Simulation summary

1. baddeleyite-type hafnium dioxide, complex of a Zr-for-Hf substitution and a N interstitial defect, charge state -1, at the O site coordinated by 3 Hf at 2.04–2.14 Å: r2SCAN meta-GGA (remark: such values missed their lab check) initial-state O 1s binding-energy shift from the perfect crystal (one atom 1.5 Å from the defect's centre) 1.52 eV, initial-state O 1s binding-energy shift from the perfect crystal (one atom 2.1 Å from the defect's centre, the lower in value of 2 sorts there) -0.28 eV, initial-state O 1s binding-energy shift from the perfect crystal (one atom 2.1 Å from the defect's centre, the higher in value of 2 sorts there) -0.10 eV, initial-state O 1s binding-energy shift from the perfect crystal (one atom 2.2 Å from the defect's centre) -0.26 eV, initial-state O 1s binding-energy shift from the perfect crystal (one atom 2.7 Å from the defect's centre) -0.47 eV, initial-state O 1s binding-energy shift from the perfect crystal (one atom 3.0 Å from the defect's centre) -0.33 eV
2. amorphous SiO2 surface at a coverage of 4.1 Si-CH3 groups per nm², Hf atom (in C12H28HfO4; bonded to 4 O, and to O of the surface) of reacted Hf(OiPr)4 (split into C9H21HfO3 (on O) and C3H7O (on Si)), at a coverage of 0.34/nm²: r²SCAN ΔSCF on r²SCAN+rVV10 geometries (remark: not checked against measurements; one small patch, and a learned potential made the glass; other products may be lower; less sure for a transition metal in a compound) core-level Hf 4f7/2 binding-energy shift (relative to Hf bonded to 4 O in gaseous Hf(OiPr)4) 0.02 eV, initial-state part of the Hf 4f7/2 shift (relative to Hf bonded to 4 O in gaseous Hf(OiPr)4) 0.57 eV, final-state (screening) part of the Hf 4f7/2 shift (relative to Hf bonded to 4 O in gaseous Hf(OiPr)4) -0.55 eV